Simulation summary

gas-phase ion-pair formation e⁻ + MoEtCl4 → MoCl4⁻ + C2H5⁺ + e⁻ by ωB97M-V//ωB97X-D3(BJ) (remark: not checked against measurements; far from the other functionals) → thermochemical threshold energy at 0 K 5.95 eV
zinc blende AlN co-doped with 12.5% Ca and 12.5% Hf on the cation sites, fully relaxed, single Al$_{36}$Ca$_6$Hf$_6$N$_{48}$ SQS by r2SCAN+rVV10 (remark: the same calculation in HSE06 missed its lab check) → theoretical band gap (counting any defect levels) 2.16 eV
freestanding (100)-oriented Hf$_{0.5}$Zr$_{0.5}$O$_2$ thin film 6 cation layers thick, cut from the ferroelectric orthorhombic Pca2_1 phase, 1 HF adsorbed for every 26 Å² of each face, alternately stacked Hf and Zr planes, polar direction parallel to c by r2SCAN+rVV10 (remark: not checked against measurements) → mean bond length of OH bound to 2 cations (at the polarization's negative face) 2.16 Å, mean Bader charge of OH bound to 2 cations (at the polarization's negative face) -0.68 e
Ag (silver) in Fm$\bar{3}$m, cubic, cleavage along the (111) plane, interlayer spacing 2.37 Å at the cleavage plane by PBEsol on rescaled r2SCAN geometries (remark: not checked against measurements) → relaxed work of separation (both faces together, in the 1×1 cell) 2.03 J/m², rigid work of separation (both faces together, unrelaxed) 2.03 J/m², peak traction (in rigid separation, estimated at r2SCAN's peak opening) 14.2 GPa
amorphous AlF$_3$, reaction Al* + 3 F* + SiI4(g) → Al vacancy + AlF2I(g) + SiFI3(g) at a top Al atom (originally bonded to 5 F), cell area 1.39 nm² by ωB97M-V//r2SCAN+rVV10 (remark: r2SCAN+rVV10 missed its lab check on which materials etch; one site of one small amorphous model) → overall reaction energy per atom removed 3.95 eV
Se-for-S substitution in a freestanding 1T-phase SnS$_2$ monolayer by DFT-HSE06 (remark: such sites, shapes and spins missed their lab check) → net spin moment (charge 0) 0.0 μB, distance from the Se atom to its nearest neighbour, Sn (charge 0) 2.68 Å, Bader charge of the Se atom (charge 0) -0.70 e
dissociative attachment process e + TaOCl → O⁻ + TaCl in the gas phase by ωB97M-V//ωB97X-D3(BJ) (remark: not checked against measurements; a ground state's spin is unsure; spin-contaminated; lacks the spin-orbit correction) → thermochemical threshold energy at 0 K 6.55 eV
dissociative ionization of gaseous CF$_3$CH$_2$OH into CF$_2$CH$_2$OH + F⁺ + 2 e⁻ by electron impact, parent molecule: 2,2,2-trifluoroethanol by B2GP-PLYP-D3(BJ)//ωB97X-D3(BJ) (remark: this method's mean absolute error is over its lab check's limit) → thermochemical threshold energy at 0 K 22.68 eV